DFT results

Crystal; Case; Functional; Mean C–Hf distance (defect C to 4 Hf neighbours) [angstrom]
ferroelectric orthorhombic HfO2; vacancy–C complex (V_O–C_O), charge state -2, 4-fold coordinated O site, C1 symmetry; HSE06 at r²SCAN's lattice; 2.107